Calculated properties

[r2SCAN] Zr₂Si (I4/mcm, tetragonal): ρ = 6.01 g/cm^3, cohesive energy E_c = 6.18 eV atom⁻¹, density of states at the Fermi level = 0.44 per eV per atom [experiment: density = 5.99 g/cm³ (tetragonal, theoretical density)]
[r2SCAN+rVV10] Cs2NaAcI6 (R-3): ρ = 4.40 g/cm^3, decomposition energy ΔE_d (compound minus competing phases) = 51 meV per atom, cohesive energy E_c = 3.25 eV atom⁻¹
[r2SCAN+U] Ba4FeO5 (P1): ρ = 5.42 g/cm^3, decomposition energy ΔE_d (compound minus competing phases) = 100 meV per atom
[r2SCAN] EuRhIn2 (Cmcm): ρ = 8.79 g/cm^3, decomposition energy ΔE_d (compound minus competing phases) = -37 meV per atom, cohesive energy E_c = 3.76 eV atom⁻¹, density of states at the Fermi level = 0.70 per eV per atom